{"formula": "(11-20) trigonal Zn2Cu2MgSr surface", "sg": "P-3m1, #164", "case": "4.3 Å thick", "xc": "PBEsol", "workfunction [eV]": 3.7}
{"formula": "(010) orthorhombic AlZnZr2 surface", "sg": "Amm2, #38", "case": "10.1 Å thick", "xc": "BEEF-vdW", "workfunction [eV]": 3.5}
{"formula": "monoclinic Ni6CoHf2", "sg": "C2/m, #12", "xc": "PBEsol", "polycrystalline longitudinal sound velocity [km/s]": 5.358, "aggregate shear-wave velocity VS [km/s]": 2.793, "θD^el [K]": 403.4}
{"formula": "orthorhombic IrRuO4", "sg": "Cmmm, #65", "case": "F(O) (next to 2 Ir and 1 Ru), substituted fraction x = 1/16", "xc": "SevenNet-l3i5 (machine-learned potential)", "substitution energy [eV]": -0.6}